Y2BeO4 (Pnma), electrons by HSE06 with spin–orbit coupling -> thermoelectric power at 600 K and a carrier density of 1e+18 cm⁻³ -502 μV/K, thermoelectric power at 600 K and a carrier density of 1e+19 cm⁻³ -306 μV/K, thermoelectric power at 600 K and a carrier density of 1e+20 cm⁻³ -131 μV/K
SrNiO$_3$ (#186), mobile holes (h⁺) by r2SCAN+U with spin–orbit coupling -> thermoelectric power at 600 K and a carrier density of 1e+18 cm⁻³ 667 μV/K, thermoelectric power at 600 K and a carrier density of 1e+19 cm⁻³ 469 μV/K, thermoelectric power at 600 K and a carrier density of 1e+20 cm⁻³ 274 μV/K, thermoelectric power at 600 K and a carrier density of 1e+21 cm⁻³ 109 μV/K
CdIn$_2$GeN$_4$ (#121), conduction-band electrons by r2SCAN with spin–orbit coupling (remark: The undoped crystal's own electrons and holes change the coefficient by 10 μV/K or more up to 10¹⁸ per cm³ at 600 K and up to 10¹⁸ at 900 K, and the second set's often at heavier doping and lower temperature too. Those values hang on the gap, and on giving electrons and holes the same relaxation time. r2SCAN usually makes a gap too narrow. HSE06 gives these bands a gap of 1.16 eV) -> thermoelectric power at 600 K and a carrier density of 1e+18 cm⁻³ -248 μV/K, thermoelectric power at 600 K and a carrier density of 1e+19 cm⁻³ -107 μV/K
NdCuOTe (#129), mobile holes (h⁺) by HSE -> thermoelectric power at 600 K and a carrier density of 1e+18 cm⁻³ 664 μV/K, thermoelectric power at 600 K and a carrier density of 1e+19 cm⁻³ 466 μV/K, thermoelectric power at 600 K and a carrier density of 1e+20 cm⁻³ 270 μV/K, thermoelectric power at 600 K and a carrier density of 1e+21 cm⁻³ 93 μV/K